Within r2SCAN meta-GGA, Nb at the vanadium position in Al5V4 (I4/mmm) (1 in 12) is found to have a density of electronic states g(E) within roughly 0.4 eV on either side of the Fermi level of 0.643 states/eV per atom.

As2Hg (11-20) (P-3m1) (7.4 Å film) was studied in r2SCAN meta-GGA, where its VBM depth below vacuum equals 4.74 eV.

Within DFT (PBEsol), Pt3Ru (110) (P4/mmm) (7.7 Å film) is found to have a surface energy of 2.57 J m-2.

Within HSE06 hybrid DFT, HfSe3Tl2 (P21/m) is found to have a computed minimum direct band gap of 1.330 eV.